* the gas-phase reaction Ta(tBu)Cl4 → TaHCl4 + Me2C=CH2: ωB97M(2)//PBE0-D3(BJ) (remark: not checked against measurements) reaction enthalpy at 298 K 94.9 kJ/mol
* gas-phase reaction SnMe(NMe2)3 → SnHMe(NMe2)2 + MeN=CH2: CCSD(T)//PBE0-D3(BJ) (remark: not checked against measurements) reaction enthalpy at 298 K 99.9 kJ/mol
* ligand redistribution Ga(CH$_{3}$)$_{3}$(g) + TiCl$_{4}$(g) → Ga(CH$_{3}$)$_{2}$Cl(g) + Ti(CH$_{3}$)Cl$_{3}$(g): CCSD(T)//ωB97X-D3(BJ) (remark: not checked against measurements) reaction enthalpy at 298 K 8.5 kJ/mol
* ligand redistribution MoF$_{6}$(g) + AlH(CH$_{3}$)$_{2}$(g) → MoHF$_{5}$(g) + Al(CH$_{3}$)$_{2}$F(g): PW6B95-D3(BJ)//ωB97X-D3(BJ) (remark: not checked against measurements) reaction enthalpy at 298 K -82.1 kJ/mol
* gas-phase reaction Al(MeCp)I2 → Al(MeCp)I + I: optB88-vdW//PBE0-D3(BJ) (remark: not checked against measurements) reaction enthalpy at 298 K 288.6 kJ/mol
* gas-phase reaction of NbCl$_{5}$ with CH$_{3}$CH(CH$_{3}$)OH to form Nb(CH$_{3}$CH(CH$_{3}$)O)Cl$_{4}$ by proton transfer and HCl elimination: CCSD(T)//ωB97X-D3(BJ) (remark: the same calculation in ωB97M-V missed its lab check on transition metals' reaction enthalpies) reaction enthalpy at 298 K -49.1 kJ/mol
* the gas-phase reaction GeH3F → GeH2 + HF: r²SCAN-D4//PBE0-D3(BJ) (remark: not checked against measurements) reaction enthalpy at 298 K 218.7 kJ/mol
* gas-phase reaction BiH2(OEt) → BiH + EtOH: ωB97M-V//PBE0-D3(BJ) (remark: not checked against measurements; spin-orbit coupling is treated only roughly) reaction enthalpy at 298 K 0.9 kJ/mol, Gibbs energy of reaction at 298 K and 1 bar -40 kJ/mol, Gibbs energy of reaction at 500 K and 1 bar -69 kJ/mol, Gibbs energy of reaction at 700 K and 1 bar -97 kJ/mol
* the gas-phase reaction InBr3 + HF → InFBr2 + HBr: ωB97M-V//PBE0-D3(BJ) (remark: not checked against measurements) reaction enthalpy at 298 K 70.5 kJ/mol, Gibbs energy of reaction at 298 K and 1 bar 65 kJ/mol, Gibbs energy of reaction at 500 K and 1 bar 61 kJ/mol, Gibbs energy of reaction at 700 K and 1 bar 57 kJ/mol
* the gas-phase reaction Si(CH3)3(N(C(CH3)(NCH(CH3)2))(CH(CH3)2)) → Si(CH3)3(NHCH(CH3)2) + CH3CH(CH3)NCCH2: r²SCAN+rVV10//PBE0-D3(BJ) (remark: not checked against measurements) reaction enthalpy at 298 K 117.2 kJ/mol
* gas-phase abstraction Ru(C2H5)Cp(CO)2 + Cl → Ru(C2H4)Cp(CO)2 + HCl: ωB97M-V//ωB97X-D3(BJ) (remark: this method missed its lab check on transition metals' reaction enthalpies) reaction enthalpy at 298 K -48.3 kJ/mol, Gibbs energy of reaction at 100 °C and 1 bar -61.2 kJ/mol, Gibbs energy of reaction at 200 °C and 1 bar -65.0 kJ/mol, Gibbs energy of reaction at 300 °C and 1 bar -68.8 kJ/mol, Gibbs energy of reaction at 400 °C and 1 bar -72.8 kJ/mol
* gas-phase reaction Sc(MeCp)3 → Sc(cyclo[C(CH2)CHCHCHCH])(MeCp) + MeCpH, MeCpH: 1-methylcyclopentadiene: RPBE//PBE0-D3(BJ) (remark: not checked against measurements) reaction enthalpy at 298 K 112.1 kJ/mol